Computed values

Formula	Space group	Case	Functional	Remark	⁷⁵As isotropic hyperfine coupling constant a$_{iso}$ [MHz]	⁷⁵As anisotropic hyperfine constant b (A∥ = a + 2b) [MHz]
zinc-blende GaAs	F-43m	Si on As's site next to a vacancy of As, charge +1, spin 1/2, about Cs symmetry, nucleus: As with 4 Ga at 2.45 to 2.48 Å, 2.46 Å from the atom with the most spin, mean of 2 alike	DD-PBE0 on HSE06 geometries	this charge is never the stable one; the isotropic part lacks core polarization	18.8	12.7